## Cd3Hg2SSe4 in R3m, rhombohedral
MACE-MPA-0 (machine-learned potential) results
lowest optical phonon at the zone centre (negative if imaginary): 19.27 cm⁻¹

## B4P3As in I-42m, -1% uniaxial strain along [001]
DFT-PBEsol results
lowest optical phonon at the zone centre (negative if imaginary): 251.5 cm⁻¹

## RhPdAs in P4/nmm, tetragonal
DFT-PBEsol results
lowest optical phonon at the zone centre (negative if imaginary): 61.61 cm⁻¹

## Al3NO7 in R3m, rhombohedral
DFT-PBEsol results
lowest optical phonon at the zone centre (negative if imaginary): -128.1 cm⁻¹
mean electronic relative permittivity: 3.123
long-wavelength refractive index (mean over directions): 1.767
birefringence (extraordinary less ordinary index): -0.085

## Pd2NiGe4 in R-3m, rhombohedral
SevenNet-l3i5 (machine-learned potential) results
lowest optical phonon at the zone centre (negative if imaginary): 49.78 cm⁻¹

## RbScTe2 in P63/mmc
DFT-PBEsol results
lowest optical phonon at the zone centre (negative if imaginary): 32.74 cm⁻¹

## NpIr2Si2 in P4/nmm, +2.25% uniaxial strain along [001]
DFT-PBEsol results
remark: not the ground state
lowest optical phonon at the zone centre (negative if imaginary): 57.90 cm⁻¹

## NbAl4 in I4/m, tetragonal
PET-MAD-S 1.6 (machine-learned potential) results
lowest optical phonon at the zone centre (negative if imaginary): 188.5 cm⁻¹

## ordered Mo0.5W0.5O3 in P4mm, tetragonal, (001) biaxial strain, ε_∥ = -3%, ε_⊥ = 0
PET-MAD-S 1.6 (machine-learned potential) results
lowest optical phonon at the zone centre (negative if imaginary): -174.7 cm⁻¹

## LuAg7O12 in Im-3
SevenNet-l3i5 (machine-learned potential) results
lowest optical phonon at the zone centre (negative if imaginary): -83.41 cm⁻¹

## Sr2PtZn in P21/m
PET-OMat-S (machine-learned potential) results
lowest optical phonon at the zone centre (negative if imaginary): 40.90 cm⁻¹

## ordered NiGe0.5Si0.5 in P21, monoclinic
MACE-MPA-0 (machine-learned potential) results
lowest optical phonon at the zone centre (negative if imaginary): 112.9 cm⁻¹

## Mg2LuWO6 in C2/m, monoclinic
PET-OMAD-S (machine-learned potential) results
lowest optical phonon at the zone centre (negative if imaginary): -49.37 cm⁻¹

## HfGa2F8 in C2/m, monoclinic
PET-MAD-S 1.6 (machine-learned potential) results
lowest optical phonon at the zone centre (negative if imaginary): 49.67 cm⁻¹

## V5Ag7 in C2/m, monoclinic
PET-OMat-S (machine-learned potential) results
lowest optical phonon at the zone centre (negative if imaginary): 31.42 cm⁻¹

## Ti2NbSb in Ama2, orthorhombic
PET-OMat-S (machine-learned potential) results
lowest optical phonon at the zone centre (negative if imaginary): 94.27 cm⁻¹

## CaCoNi3O8 in R-3m, rhombohedral
DFT-PBEsol results
lowest optical phonon at the zone centre (negative if imaginary): 131.9 cm⁻¹

## In9SnBi2 in P4/mmm, tetragonal
PET-MAD-S 1.6 (machine-learned potential) results
lowest optical phonon at the zone centre (negative if imaginary): -44.53 cm⁻¹

## H8Zn3P2O12 in P21/c, monoclinic
DFT-PBEsol results
lowest optical phonon at the zone centre (negative if imaginary): 72.67 cm⁻¹

## C2H12F6N2Si in C2/c
rVV10 results
lowest optical phonon at the zone centre (negative if imaginary): 30.06 cm⁻¹

## IrCuAl in Imma
MACE-MPA-0 (machine-learned potential) results
lowest optical phonon at the zone centre (negative if imaginary): -92.13 cm⁻¹

## InBN2 in P-3m1
DFT-PBEsol results
lowest optical phonon at the zone centre (negative if imaginary): -552.5 cm⁻¹

## Au2Ni2In2BiSb in Pm, monoclinic
PET-OMat-S (machine-learned potential) results
lowest optical phonon at the zone centre (negative if imaginary): 33.41 cm⁻¹

## LiAgGe2 in P-6m2, hexagonal
DFT-PBEsol results
lowest optical phonon at the zone centre (negative if imaginary): -26.45 cm⁻¹